Calculated properties

| Crystal | Space group | Case | Method | Remark | Result |
|---|---|---|---|---|---|
| Ti2CoAu | P4/mmm | - | PBEsol+DMFT | - | maximum long-time d-shell magnetic moment in the paramagnetic phase 0.499 Bohr magnetons; maximum short-time (τ = 0) d-shell moment 1.658 Bohr magnetons; quasiparticle mass enhancement factor m*/mb 1.475 |
| monoclinic HfZr2VN4 | C2 | no spin | GGA-PBEsol | - | mean atomic volume 11.0 Å3/atom |
| Al5Ga2P6As | R3m | at 1 GPa | SCAN+rVV10 | - | calculated minimum direct band gap 2.149 eV |
| cubic TiTaFeNi | F-43m | - | MACE-MPA-0 (machine-learned potential) | - | bulk modulus B0 174 GPa |
| B2 PdAl | Pm-3m | -0.8% biaxial strain in the (001) plane | optB88-vdW | doubtful: the k-mesh, or the interpolation on it, may be too coarse | strain energy per atom 0.121 meV atom⁻¹; average in-plane stress (tensile positive) -0.632 GPa |
| triclinic C6H10N4O | P-1 | - | vdW-DF3-opt2 | - | calculated band gap 3.82 eV |
| hexagonal V5Ge3 | P63/mcm | - | GGA-PBEsol | - | density of states within about 0.4 eV of the Fermi energy 0.980 states/eV per atom; DOS spin polarization near EF 0.78 %; largest local spin magnetic moment μ_spin 0.281 Bohr magnetons |
| Cs2RbNbOF5 | I4mm | +2% biaxial strain in the (100) plane | SevenNet-0 (machine-learned potential) | - | mean atomic volume 22.1 Å3/atom |